DFT results

compound, symmetry, system, functional, computed minimum direct band gap [eV]
WMoO6 (tungsten molybdenum oxide), No. 103, "(001) plane strained biaxially by +1%, remaining dimensions unchanged", HSE06@PBE, 2.303
AlTaO4, Pc, -, DFT (PBEsol), 3.221
Bi3SbTe6, -, sheet, r2SCAN meta-GGA, 1.323
YIn2N3 (yttrium indium nitride), No. 15, "(001) plane strained biaxially by -4.5%, remaining dimensions unchanged", PBE0@PBE, 3.232